Computed values

HSE06 run on amorphous HfO2 on amorphous In3GaZn2O8, O atom (bonded to 3 Hf at 2.04 to 2.31 Å; 5.0 Å from the defect's centre; 4.2 Å into the amorphous HfO2 from the interface) at an O vacancy (charge 0; 0.4 Å into the amorphous HfO2 from the interface) in a stack (remark: one small model of the interface) finished: intrinsic-atomic-orbital (IAO) charge of O (ground state) = -0.79 e
r²SCAN+rVV10 run on O-deficient, Pr-doped monoclinic HfO₂ (P21/c), 6.25% of cation sites holding Pr and 1.56% of O sites empty for charge neutrality, fully relaxed Hf₃₀Pr₂O₆₃ supercell, one special quasi-random structure (remark: not checked against measurements) finished: energy relative to the polar Pca21 phase = -19.4 meV per formula unit
PBEsol on HSE06 geometries run on HfO2 [Pca21], C on O's site next to Zr on Hf's site, charge +1, spin 1/2, on the O site with 4 Hf at a mean 2.18 Å, about C1 symmetry, nucleus: Zr with 7 O at 1.97 to 2.80 Å and 1 C at 2.25 Å, part of the defect, 2.25 Å from the atom with the most spin (remark: the electron may be partly the host's own) finished: quadrupole coupling eQVzz/h of ⁹¹Zr = 49.2 MHz, net spin on the atom (in its Voronoi cell) = 0.004 electrons
HSE06 run on β-N₄Si₃, pair made of H in an interstitial position and H in an interstitial position, overall spin moment 0 μB when the defect charge is +2, 1 μB when it is +1 (remark: one charge is never the lowest (negative U); the pair isn't bound at some charges; such values missed their lab check) finished: relaxation energy (charge +2, from the geometry of charge +1) = 4.30 eV
harmonic transition-state theory on rev-vdW-DF2 run on reaction Al(dmap)(CH3)2* → Al(CH3)2* + dmap* on Cu(111), dmap: 1-dimethylamino-2-propoxide (remark: this method missed its lab check on barriers; DFT didn't follow the whole path) finished: log10 of the forward rate constant in s⁻¹ (200 °C) = 1.8, log10 of the forward rate constant in s⁻¹ (300 °C) = 3.8, log10 of the forward rate constant in s⁻¹ (400 °C) = 5.1, log10 of the backward rate constant in s⁻¹ (300 °C, per site at unit coverages) = 9.3, log10 of the reaction probability per collision from the gas (300 °C) = -6.2
HSE06 on r²SCAN geometries run on amorphous multicomponent oxide with In, Ga and Zn cations in a mole ratio of 2:1:1, O atom (bonded to 2 In and 1 Ga; 2.75 Å from the defect) at an O vacancy with one H 2.3 Å away (charge -1; as H on metal; the missing O was bonded to 1 In, 1 Ga and 1 Zn; the metals nearest to the vacant site are Ga at 1.6 Å, In at 1.8 Å, Zn at 2.6 Å, Zn at 2.9 Å and Ga at 3.4 Å) (remark: such values missed their lab check; a learned potential made the glass; metals trap two of the electrons, and in HSE06 such forms are almost never as stable as charge +1) finished: quadrupole coupling C_Q of ¹⁷O = 5.59 MHz
r²SCAN run on AlN, Ti substitutional on Al, q = -1, spin state 2S = 2 finished: on-site force constant of Ti (softest direction) = 6.9 eV/Å², on-site force constant of Ti (intermediate direction) = 20.4 eV/Å², on-site force constant of Ti (stiffest direction) = 20.4 eV/Å²
harmonic transition-state theory on optB88-vdW//rev-vdW-DF2 run on surface reaction SiHN(C(CH₃)(NCH₃))(CH₃)(ads) → Me-amd(ads) + SiH(ads) on Co(0001), Me-amd: N,N'-dimethylacetamidinate (remark: the same calculation in rev-vdW-DF2 missed its lab check on barriers) finished: log10 of the forward rate constant in s⁻¹ (200 °C) = 10.9, log10 of the forward rate constant in s⁻¹ (300 °C) = 11.3, log10 of the forward rate constant in s⁻¹ (400 °C) = 11.6, log10 of the backward rate constant in s⁻¹ (300 °C, per site at unit coverages) = 10.3
r²SCAN+rVV10 run on Si(100)-(2×1), with one OH and one H on each dimer, and every OH on the same side of the row, band of the Mo-O stretch of O bonded to Mo (one mode per cell) at the reacting site after the step O-H* + O-MoO2Cl* → (O)2MoO2* + HCl (earlier: MoO2Cl2 binds at O-H and loses Cl as HCl), 1.2 nm² cell (remark: the product may have lower forms) finished: mean length of the stretching bonds = 1.685 Å, Cartesian force constant between the bond's two atoms (along the bond) = 50.5 eV/Å²
HSE06 run on nitrogen substituting for germanium with added hydrogen close to the interface between GeO₂ and Ge(001), 4.0 Å on the germanium side of interface no. 1 (remark: one site in one model; this method missed its lab check) finished: isotropic Ge-73 hyperfine coupling of the atom with the most spin (charge state -1) = -190.2 MHz
r²SCAN run on monoclinic ZrO2 [P21/c], Ca on Zr's site next to Si on Zr's site, charge -2, C1 symmetry, local vibrational mode: the 2nd highest of 3 (remark: its lab check passed, but had no case like this) finished: harmonic wavenumber = 871 cm-1, harmonic wavenumber (³⁰Si in place of ²⁸Si at the defect's Si) = 864 cm-1, harmonic wavenumber (¹⁸O in place of ¹⁶O at an O 1.66 Å from the defect's Si) = 853 cm-1
PBE0-D3(BJ)//ωB97X-D3(BJ) run on reactant complex of the gas-phase ligand exchange Ti(N(CH3)2)2Cl2 + AlH3 → TiH(N(CH3)2)2Cl + AlH2Cl, singlet spin state (remark: not checked against measurements) finished: enthalpy at 298 K relative to the separated reactants = -134.5 kJ/mol
HSE06 on r²SCAN geometries run on amorphous oxide of Ga and Zn in the atomic ratio 2:1, O atom (bonded to 3 Ga and 1 Zn; 2.61 Å from the defect) at an O vacancy holding one H (charge -1; as H on metal; the missing O was bonded to 3 Ga; nearest metals Ga at 1.7 Å, Ga at 1.8 Å, Ga at 2.2 Å, Zn at 2.9 Å and Ga at 3.1 Å) (remark: such values missed their lab check; a learned potential made the glass; metals trap two of the electrons; the sign means little, as η is near 1) finished: quadrupole coupling C_Q of ¹⁷O = 2.20 MHz
r²SCAN+rVV10//rev-vdW-DF2 run on Ir(acac)(CO)₂* → Ir(CH₃C(O)CC(CH₃)O)(CO)₂* + H* on Ir(211) with 2.2 preadsorbed B atoms per nm², 1.82 nm² cell, acac: acetylacetonate (remark: the same calculation in rev-vdW-DF2 missed its lab check on clean surfaces' barriers; it binds differently on the clean surface) finished: energy of the transition state less that on the clean surface, both relative to the gas = 0.86 eV
r²SCAN on HSE06 geometries run on quartz (O₂Si) [P3₂21, #154], pair made of a Zr substitutional on Si and a Hf substitutional on Si, charge +1, spin 1/2, about C1 symmetry, nucleus: O with 1 Si at 1.62 Å and 1 Zr at 1.90 Å, 2.52 Å from the atom with the most spin (remark: in a test radical the isotropic part was over 25% off the all-electron value) finished: isotropic ¹⁷O hyperfine coupling a = -8.04 MHz, axial ¹⁷O hyperfine coupling b (A∥ = a + 2b) = -9.15 MHz
optB88-vdW//rev-vdW-DF2 run on HI on F-precovered Rh(111) (11.9 F/nm²), in-plane cell area 1.01 nm² (remark: the same calculation in rev-vdW-DF2 missed its lab check on clean surfaces; an adsorbed state may be short-lived) finished: adsorption energy (negative if bound) = -0.59 eV, change in adsorption energy from the clean surface (positive if weaker) = 0.18 eV